| Compound | Space group | System | measured | Theory | Remark | Result |
|---|---|---|---|---|---|---|
| Ru₂Rh₄CoPtAl₈ | I4mm, tetragonal | - | - | PET-OMat-S (machine-learned potential) | - | compression modulus 187 GPa |
| GeTi₃O₈ | Immm, orthorhombic | - | - | DFT (PBEsol) | - | unit-cell parameter a 5.872 Å; b-axis length 6.434 Å; unit cell dimension c 6.442 Å |
| Rb₂LiRhCl₆ | P-3m1, trigonal | - | - | DFT (PBEsol) | - | unit-cell parameter a 6.896 Å; unit cell dimension c 6.015 Å; mass per unit volume 3.308 g/cm^3; avg. NN distance r_NN 2.570 Å; minimum distance between any two atoms 2.343 Å |
| FeTi₂S₂Se₂ (110) | C2/m, monoclinic | 9.7 Å thick film | - | r2SCAN meta-GGA | doubtful | workfunction 4.83 eV |
| zirconium nitride chloride | - | Br-for-Cl substitution in a sheet, 1 of 8 replaced | - | DFT (PBEsol) | - | unit-cell parameter a 3.518 Å; b-axis length 4.111 Å; separation of the outermost nuclei along the surface normal 5.784 Å; mean dopant-site bond length (CN = 2) 2.741 Å; per-atom area change ΔA/A_0 0.205 % |
| η2-AlCu | C2/m, monoclinic | - | formation enthalpy -39.9 kJ/mol, or -0.207 eV/atom (η2) | r2SCAN meta-GGA | doubtful: it includes the strain energy of another functional's geometry | ΔE_f -0.24 eV per atom |
| B1 sodium bromide (110) | - | 4.2 Å thick film | - | DFT-LDA | - | ionization potential (IP) 6.31 eV |
| ScAlMgO₄ | R3m, rhombohedral | - | - | HSE06 hybrid DFT | - | theoretical band gap 6.11 eV |
| ferroelectric lithium tantalate | R3c, rhombohedral | Pd-for-Li substitution, 1 of 8 replaced | undoped LiTaO3 (R3c): band gap 4.8 eV | r2SCAN meta-GGA | - | theoretical largest gap near E_F 1.124 eV; theoretical highest occupied to lowest unoccupied eigenvalue gap 0.000 eV |
| Sn₄GeCSi₁₀ | Pm, monoclinic | - | - | PET-OMAD-S (machine-learned potential) | - | Hill shear modulus 37.16 GPa; E_VRH 95.75 GPa; highest Γ-point phonon frequency of the simulation cell 667.9 cm⁻¹; ΔE_mix vs. R3m Sn₂GeSi₅ and R3m Sn₂CSi₅ 2.392 meV atom⁻¹ |
| ordered Ga₀.₂₅Al₀.₇₅As (11-20) | P-3m1, trigonal | 5.6 Å thick film | - | DFT (PBE) | - | electron affinity χ 4.95 eV |
| Bi₂Sb₂S₃Te₃ | - | Cl-for-S substitution (next to 3 Sb) in a sheet, 1 of 6 replaced | - | DFT (PBEsol) | - | workfunction 4.49 eV |
| TaNbC2 | C2/m | (010) surface, 6.3 Å film | - | r2SCAN meta-GGA | - | γ_surf 3.32 J m-2 |
| ordered Nb₃Al₀.₅Ga₀.₅ | Pm-3, cubic | neutral missing Al atom, 32 atoms per supercell, pure elements as reference | - | r2SCAN meta-GGA | - | energy of formation 4.10 eV |
| ordered Sn₀.₂₅Si₀.₇₅ (11-20) | P3m1, trigonal | 6.0 Å film with H-terminated surfaces | - | HSE06 hybrid DFT | - | theoretical minimum vertical band gap 3.059 eV |
| CdHgSTe (11-20) | P3m1, trigonal | 4.4 Å thick film | - | HSE06 hybrid DFT | - | theoretical minimum vertical band gap 2.683 eV |